[r²SCAN+rVV10] BiTlCs2Te3 (P2_13): E_form = -0.75 eV per atom
[r2SCAN] TaWSn (P4/nmm): E_form = 0.17 eV per atom
[r2SCAN] Ta2K4Se9 (P2/c): E_form = -1.06 eV per atom
[HSE06+D3] ZnCs2GeSe4 (I-42m): E_form = -0.96 eV per atom